Simulation summary

Within HSE06, SrSc2HfO6 (P4/mmm) is found to have a ΔHf of -3.0 eV per atom.
Within LAK, MnFe15 (Pm-3m) (remark: doubtful: it includes the strain energy of another functional's geometry) is found to have a ΔHf of 0.0 eV per atom.
Within OFR2, Zr6RuCd2 (P-62m) is found to have a ΔHf of -0.2 eV per atom.
Sb3SeS (No. 63) was studied in r2SCAN+D3(BJ), where its ΔHf equals 0.1 eV per atom.
Within LAK, SnPd5Mg (No. 123) is found to have a ΔHf of -0.4 eV per atom.
CdCs2GeTe4 (No. 121) was studied in HSE06, where its ΔHf equals -0.7 eV per atom.
Within SevenNet-l3i5 (machine-learned potential), SnTaVS6 (P-31c) (remark: doubtful: it includes the strain energy of another functional's geometry) is found to have a ΔHf of -0.7 eV per atom.
Al3FeMn2 (No. 123) was studied in SOGGA (remark: doubtful: it includes the strain energy of another functional's geometry), where its ΔHf equals -0.3 eV per atom.
Within PET-OMat-S (machine-learned potential), RhNi6Cu (P4/mmm) is found to have a ΔHf of 0.0 eV per atom.
Within r2SCAN+D3(BJ), Zr2IClBr4 (No. 8) (Cm order with 67% unlike pairs) is found to have a ΔHf of -1.8 eV per atom.
Within r2SCAN, CuAgTa (No. 129) is found to have a ΔHf of 0.1 eV per atom.
An isolated sheet of MoNbS4 was studied in PBEsol, where its ΔHf equals -1.0 eV per atom.
When RuSi (phase not stated) is measured, the formation enthalpy is -84.098 kJ/mol. Within PBEsol, RuSi (Fm-3m) is found to have a ΔHf of 0.0 eV per atom.
BeNi2Si (P4/mmm) was studied in PBEsol, where its ΔHf equals -0.5 eV per atom.
In2Sc6CN (No. 123) was studied in WC (remark: doubtful: it includes the strain energy of another functional's geometry), where its ΔHf equals -1.0 eV per atom.
Sn3Pd2 (No. 194) was studied in optB88-vdW (remark: doubtful: it includes the strain energy of another functional's geometry), where its ΔHf equals -0.4 eV per atom.